DFT results

PtCuAl3 (space group P-3m1, no. 164), lead at the aluminum position (next to 6 Al, 1 Cu and 4 Pt), 1 in 18 | optB86b-vdW | density of electronic states g(E) within roughly 0.4 eV on either side of the Fermi level: 0.234 states/eV per atom
TiVSi4 (space group P21/m), (010) surface, 7.1 Å film | PBE | density of electronic states g(E) within roughly 0.2 eV on either side of the Fermi level: 0.548 states/eV per atom